Simulation summary

GGA-PBEsol run on ordered LiBeP0.5As0.5 (P4mm, #99) finished: calculated bandgap = 0.96 eV
HSE06 run on Au2 Ti1 Zn1 (Fm-3m, #225) finished: calculated bandgap = 0.00 eV
HISS+SOC run on Cl6 Cs2 Rb1 Rh1 (Fm-3m, #225) finished: calculated bandgap = 4.36 eV
HSEsol run on Al1 As1 S1 Zn1 (R3m, #160), +2% biaxial strain in the (10-10) plane finished: calculated bandgap = 1.86 eV
GGA-PBEsol run on Al1 B1 Co1 (P4/nmm, #129) finished: calculated bandgap = 0.00 eV
DD-r2SCANH run on ordered Ga0.5Al0.5Te0.5S0.5 (P3m1, #156), -2.4% biaxial strain in the (0001) plane, other dimensions held finished: calculated bandgap = 1.32 eV
HSE06 run on C1 Mo3 N3 Ta1 (P3m1, #156) finished: calculated bandgap = 0.00 eV
HSE06 run on Fe1 In1 Pt2 (P4/mmm, #123) (remark: not the ground state) finished: calculated bandgap = 0.00 eV